Simulation summary

With r2SCAN+rVV10, we obtain for P-3m1 La2O3(0001) on P63/mmc Ti(0001) (remark: an idealized interface; this method failed its lab check) a static (relaxed-ion) inverse interfacial capacitance of -1.5 m²/F and an interface contribution to EOT (relaxed ions) of -0.5 Å.